First-principles data

bare TiO2 anatase (101) surface, C atom (bonded to 3 H and C; one of 2 alike) of intact adsorbed acetylacetone (enol), coverage 0.86 × 10¹⁴ cm⁻²
functional: r2SCAN ΔSCF on r2SCAN+rVV10 geometries
binding energy Eb of the carbon 1s level with respect to the vacuum level of the surface without adsorbates (calibrated to one measured line): 290.80 eV

gaseous SnF3(OH), name: trifluoro(hydroxo)tin
functional: binary-encounter-Bethe (BEB) theory on G0W0 levels//ωB97X-D3(BJ)
remark: not checked against measurements
Maxwellian-averaged ionization rate coefficient at an electron temperature of 2 eV: 2.8e-17 m³/s
Maxwellian-averaged ionization rate coefficient at an electron temperature of 3 eV: 4.5e-16 m³/s
Maxwellian-averaged ionization rate coefficient at an electron temperature of 5 eV: 4.9e-15 m³/s
Maxwellian-averaged ionization rate coefficient at an electron temperature of 10 eV: 3.8e-14 m³/s

Sr-doped tetragonal (P42/nmc) Hf0.5Zr0.5O2 with Sr on 3.12% of cation sites and compensating vacancies on 1.56% of O sites, epitaxial constraint: polar phase (111), biaxial strain 0%, orientation of lowest energy for this phase, 1 SQS, Zr16Hf15SrO63
functional: r²SCAN
remark: the same calculation in r2SCAN+rVV10 missed its lab check; the tetragonal cell has distorted in this method
energy relative to the polar orthorhombic Pca2_1 film: 38.5 meV per formula unit

4H-SiC, Ga–Ga complex (Ga_Si–Ga_Si), 4H polytype, charge 0, on the Si site with 4 C at 1.89 to 1.90 Å, atom: C with 3 Si at 1.85 to 1.86 Å and 1 Ga at 1.98 Å, 2.0 Å from the defect
functional: HSE06 ΔSCF on r2SCAN geometries
remark: such values missed their lab check; the ground state's spin is unsure
ΔEB(C 1s) relative to the same site in the perfect lattice: -0.48 eV
ΔEB(C 1s) relative to the perfect-crystal C site average: -0.50 eV

outward diffusion of N at the Sc-terminated ScSi(010) surface, axes c < a < b, the most weakly bound atom of an adsorbed layer of 10.3 N atoms/nm² (6 per cell), with the others left on the surface, from its most stable site up to 2.15 Å deep to that on the surface
functional: r2SCAN+rVV10 on rescaled rev-vdW-DF2 geometries
remark: not checked against measurements
zero-point-exclusive overall barrier height: 1.54 eV

CoSi2 (Fm-3m), F trapped at a vacancy of Co, F next to 2 Si, including the vacancy's formation, F taken from HF with release of H2, removed Co referred to the pure element
functional: r2SCAN+rVV10 on rescaled r2SCAN geometries
remark: not checked against measurements
solution energy without ZPE correction: 2.89 eV
heat of solution with the ZPE correction calculated in r2SCAN: 2.83 eV

a-Ga2O3, one triplet O2 molecule, most favorable site in one cell, center to nearest glass atom 0.79 Å before insertion, shortest contact after insertion 2.45 Å for O–O, no thermal motion
functional: r2SCAN+rVV10
remark: a learned potential made the glass; bonds of the glass change; the search can miss sites where the gas takes an electron or reacts
overall charge on the molecule by Bader partitioning: -0.12 e
spin population on the molecule normalised to that of the free molecule: 0.95
separation of the bonded atoms in the molecule: 1.228 Å
max. glass-atom displacement: 1.82 Å
glass strain energy: 0.26 eV

TiCl4 on the Si/Ti-terminated (0001) surface of Ti5Si3
functional: optB88-vdW//rev-vdW-DF2
remark: the same calculation in rev-vdW-DF2 missed its lab check on binding energies; the program warned about an electronic state
harmonic ΔG_ads at 200 °C, 10 Pa: -1.46 eV
harmonic ΔG_ads at 300 °C, 10 Pa: -1.20 eV
harmonic ΔG_ads at 400 °C, 10 Pa: -0.94 eV

crystalline silicon (Fd-3m) with 7.7×10²⁰ cm⁻³ of beryllium impurities occupying 1.56% of the lattice sites, periodic charge-neutral doping, pristine r2SCAN lattice constants, SOC not included
functional: LAK on r2SCAN geometries
remark: not checked against measurements; the mass is rough, as the band is strongly mixed
band velocity at the Fermi surface normalized to the undoped band's (corrected for the dopant array's band folding): 0.95

insertion channel of the gas-phase SiHCl + AlH(CH3)2 reaction leading to Al(SiH2Cl)(CH3)2
functional: PW6B95-D3(BJ)//ωB97X-D3(BJ)
heat of reaction ΔH at 298 K: -190.4 kJ mol⁻¹

gaseous Co(tmeda), name: (tetramethylethylenediamine)cobalt
functional: G0W0@ωB97X-D3(BJ)//ωB97X-D3(BJ)
remark: not checked against measurements; a ground state's spin is unsure
ionisation energy of occupied level 1, counted from the highest, degenerate levels grouped: 4.6 eV
ionisation energy of occupied level 2, counted from the highest, degenerate levels grouped: 4.8 eV
ionisation energy of occupied level 3, counted from the highest, degenerate levels grouped: 5.3 eV
ionisation energy of occupied level 4, counted from the highest, degenerate levels grouped: 5.5 eV
ionisation energy of occupied level 5, counted from the highest, degenerate levels grouped: 6.9 eV
ionisation energy of occupied level 6, counted from the highest, degenerate levels grouped: 6.9 eV

Ni3Al (Pm-3m), randomly placed Al atoms on Ni sites, 5.8 per 100 lattice sites, or 8% of the Ni sites, begun with parallel moments
functional: GGA-PBEsol
minimum Al–Al nearest-neighbor distance: 2.53 Å
minimum Al–Ni nearest-neighbor distance: 2.34 Å
minimum Ni–Ni nearest-neighbor distance: 2.40 Å

aluminum nitride AlN, Ca–Ti complex (Ca_Al–Ti_Al), q = 0
functional: r²SCAN
remark: such values missed their lab check
N 1s EB(defective) − EB(pristine) in the initial-state picture for an atom 1.3 Å from the defect centre: 0.11 eV
N 1s EB(defective) − EB(pristine) in the initial-state picture for an atom 2.0 Å from the defect centre: 0.64 eV
N 1s EB(defective) − EB(pristine) in the initial-state picture for an atom 2.7 Å from the defect centre: -0.99 eV
N 1s EB(defective) − EB(pristine) in the initial-state picture for an atom 2.8 Å from the defect centre: -0.99 eV
mean initial-state N 1s binding energy shift of 2 atoms at 3.0 Å from the defect centre, relative to the pristine crystal: 0.51 eV
N 1s EB(defective) − EB(pristine) in the initial-state picture for an atom 3.6 Å from the defect centre: -0.78 eV

gas-phase reaction between RhF6 and SiCl3 yielding RhF5 and SiCl3F by abstraction
functional: ωB97X-D3(BJ)
Hirshfeld stockholder charge on the first product's rhodium atom: 0.99 e
length of the new silicon–fluorine bond in the second reaction product: 1.58 Å
Si-F Mayer BO (bond formed, product 2): 1.18
Hirshfeld (stockholder) charge on the second product's Si atom: 0.42 e

α-cristobalite SiO2(101) with 4.9 single silanols per nm², reaction O-Ti(C5H5)(NMe2)2* + O3 → O-Ti(NMe2)2(C5H5O3)* (oxidant's insertion; following O-H* + TiCp(NMe2)3 → O-Ti(C5H5)(NMe2)2* + HNMe2; the grafted Ti is bonded to one O of the surface), 1.63 nm² cell
functional: HSE06-D3(BJ)//r2SCAN+rVV10
remark: not checked against measurements; a higher saddle may lie on the way; one determinant describes ozone poorly
ETS − E(separated reactants): 0.10 eV
reverse barrier: 1.09 eV

gaseous PbF2, name: lead difluoride
functional: binary-encounter-Bethe (BEB) theory on G0W0 levels//ωB97X-D3(BJ)
remark: not checked against measurements; too low, as an outer core shell is left out
σ_ion (total, electron impact, 100 eV): 6.18 Å²
σ_ion (total, electron impact, 200 eV): 5.31 Å²
σ_ion (total, electron impact, 500 eV): 3.34 Å²
σ_ion (total, electron impact, 1000 eV): 2.08 Å²

Pt substituted at the Pd position in non-crystalline Pd80Si20, unweighted average over sites
functional: PBEsol on r2SCAN geometries
remark: the same calculation in r2SCAN missed its lab check; a learned potential made the glass; sites were chosen for an easy hop of the host's atom
difference in vacancy-mediated diffusion activation energy from Pd self-diffusion, taken as barrier difference less vacancy binding energy: 0.05 eV

C dangling bond (backed by three Si, a C adatom over a second-layer C) with added OH near the interface of SiO2 on the polar faces of 4H-SiC, in a-SiO2 0.4 Å from interface 1, the Si-face 4H-SiC(0001)/a-SiO2 interface
functional: TASK
remark: one site in one model; shallow levels aren't counted; a lower structure may be missing; the defect moves or rebonds away from this site; its depth differs with its charge
stable charge state q at EF = EV (4H-SiC): 2 e
q at EF = E_CBM (4H-SiC): 0.00 e

gaseous Zr(NH2)4, name: tetraamidozirconium
functional: G0W0@ωB97X-D3(BJ)//ωB97X-D3(BJ)
remark: not checked against measurements
ionisation energy of occupied level 1, counted from the highest, degenerate levels grouped: 9.1 eV
ionisation energy of occupied level 2, counted from the highest, degenerate levels grouped: 9.4 eV
ionisation energy of occupied level 3, counted from the highest, degenerate levels grouped: 9.8 eV
ionisation energy of occupied level 4, counted from the highest, degenerate levels grouped: 12.4 eV
ionisation energy of occupied level 5, counted from the highest, degenerate levels grouped: 12.7 eV
ionisation energy of occupied level 6, counted from the highest, degenerate levels grouped: 15.7 eV

a-InGaZnO (In:Ga:Zn = 1:4:1), O atom (bonded to 3 Ga and 1 Zn; 3.33 Å from the defect) at an O vacancy holding one H (charge -1; as H on metal; the missing O was bonded to 2 Ga; nearest metals Ga at 1.9 Å, Ga at 2.3 Å, Zn at 2.6 Å, Ga at 2.9 Å and Zn at 3.0 Å)
functional: HSE06 on r2SCAN geometries
remark: such values missed their lab check; a learned potential made the glass; metals trap two of the electrons, and in HSE06 such forms are almost never as stable as charge +1
¹⁷O quadrupole coupling constant (C_Q): -4.39 MHz

Ge, interstitial C (C_i), at the measured lattice, charge +1, spin 1/2, about C2v symmetry, nucleus: Ge with 4 Ge at 2.43 to 2.45 Å, 3.44 Å from the atom with the most spin, mean of 4 alike
functional: HSE
atomic spin population (Voronoi partitioning): 0.028 electrons
s-orbital spin population in the atom's PAW sphere: 0.004 electrons
p contribution to the site's PAW-sphere spin magnetisation: 0.015 electrons
d-orbital spin population in the atom's PAW sphere: 0.001 electrons

pristine Ag(111), ordered monolayer of the sulfonic acid C6H6O3S (R-SO3H → RSO3* + ½ H2, R = phenyl), packing density 4.63 molecules/nm², 2 per supercell
functional: rev-vdW-DF2
remark: this kind of calculation missed its lab check; such tilts were far too large
average inclination of the tails to the substrate normal: 1 degrees

bare monoclinic HfO2(001), ordered monolayer of the thiol C6HF5S (R-SH → RS* + H*, R = pentafluorophenyl, H* on a surface anion), 2.53 molecules per nm², 2 per cell
functional: rev-vdW-DF2
remark: this kind of calculation missed its lab check; such tilts were far too large; includes a rearrangement of the surface
average inclination of the tails to the substrate normal: 53 degrees

the reaction HCOOH* → COOH* + H* on Ru(0001) precovered with 2.9 tmm per nm², 1.02 nm² cell, tmm: trimethylenemethane
functional: r2SCAN+rVV10//rev-vdW-DF2
remark: the same calculation in rev-vdW-DF2 missed its lab check on clean surfaces' barriers; the barrier may be far too high, as the top wasn't joined to the reactant; no saddle, as the path falls straight to the products
Ea along the proposed path (from the adsorbed reactant): 0.57 eV
ΔE from the separately adsorbed products to the top of the proposed path: 1.02 eV

F-43m phase of GaP with S-for-P substitution at 6.25% of the P positions (doping level 1.5×10²¹ cm⁻³), periodic charge-neutral doping, pristine r2SCAN lattice constants, SOC not included
functional: HSE06 on r2SCAN geometries
remark: this method missed its lab check; the sampled k-points may miss some valleys
εF − εv: 2.590 eV
m*_opt (electrons): 0.414 m0
bare plasma energy: 2.27 eV

amorphous In-Ga-Zn oxide (In:Ga:Zn = 3:1:1), O atom (bonded to 2 In and 1 Ga; 2.94 Å from the defect) at an O vacancy holding one H (charge +1; as H on metal; the missing O was bonded to 3 In and 1 Zn; nearest metals In at 2.1 Å, In at 2.2 Å, Zn at 2.6 Å, In at 2.7 Å and Zn at 2.9 Å)
functional: r²SCAN
remark: not checked against measurements; a learned potential made the glass; without the cell's charged background, about 0.2 eV higher per unit of positive charge; with the core hole its sign may differ
initial-state O 1s core-level binding energy shift relative to the O average in the defect-free film: -0.30 eV
initial-state ΔBE(O 1s) vs. the same atom without the defect: 0.05 eV

single HfSe2 sheet on a polar monolayer Al2Se3 substrate of the α-In2Se3 structure type, 1×1 overlayer on a 1×1 polar substrate strained to fit, tetrahedral side up, substrate P↑ (toward HfSe2)
functional: rev-vdW-DF2 with spin-orbit coupling
remark: not checked against measurements; rough, as the gap is nearly or fully closed
VBM at Γ relative to the vacuum level above: -5.150 eV
VBM weight on layer 1 from the bottom: 100 %
VBM weight on layer 2 from the bottom: 0.00 %
CBM at M vs. vacuum (top surface): -5.188 eV
fraction of the CBM probability density in layer 1 from the bottom: 1 %
fraction of the CBM probability density in layer 2 from the bottom: 99 %

hexagonal La2O3 (P-3m1), Al on La's site next to Ge on La's site, charge -1, atom: Ge with 3 O at 1.94 to 1.98 Å, part of the defect
functional: HSE06 ΔSCF on r2SCAN geometries
remark: such values missed their lab check
ΔEB(Ge 2p) relative to Ge_La (q = +1): -1.48 eV

C_O defect near the interface between amorphous Al2O3 and the amorphous InGaZn4O7 beneath it, within non-crystalline Al2O3, 0.3 Å from interface no. 1
functional: HISS
remark: one site in one model; a metastable level in HSE06; the same calculation in HSE06 missed its lab check
defect level (+1/0) above EV of a-InGaZn4O7: 2.70 eV

I abstraction from CH3CH2I* to give C2H5* and I* on Mo(110) bearing 1.7 PhEt per nm², 1.75 nm² cell, PhEt: ethylbenzene
functional: r2SCAN+rVV10//rev-vdW-DF2
remark: the same calculation in rev-vdW-DF2 missed its lab check on clean surfaces' barriers; a structure isn't fully relaxed; the search may have missed a lower arrangement of the layer; the clean surface's cell may differ in width
coverage-induced shift of the transition-state energy from its clean-surface value, both relative to the gas phase: 0.00 eV

Si(100)-(2×1) slab with one OH at the same end of every dimer in a row and one H at the opposite end, F atom (in F2S, which has no bond to the surface; bonded to S; one of 2 alike) of reacted SF4 (split into F2S (with no bond to the surface) and 2 × F (on Si)), coverage 0.85 × 10¹⁴ cm⁻²
functional: PBEsol ΔSCF on r2SCAN+rVV10 geometries
remark: its lab check passed, but had no case like this; the surface is metastable, as it has a lower form; other products may be lower; less sure, as electrons probably drifted into a level that the hole pulls down; a charge-transfer final state, so the main line may lie higher
binding energy Eb of the fluorine 1s level with respect to the vacuum level of the surface without adsorbates (calibrated to one measured line): 691.33 eV

β-Si3N4(0001) passivated by 6.0 NH2 and 6.0 NH per nm², etch step (*N)2(*NH)Si(NH2) + HF(g) + HF(g) → (*N)(*NH)SiF(NH2) + *NH + HF(g) (HF breaking the Si-N back bond (to *N), with a second HF as the proton's relay), cell area 1.50 nm²
functional: rev-vdW-DF2//r2SCAN+rVV10
remark: r2SCAN+rVV10 missed its lab check on barriers; a higher saddle may lie on the way; the saddle covers only a later part of the step
Ea from the adsorbed state: 1.95 eV
ETS − E_separated reactants: 0.46 eV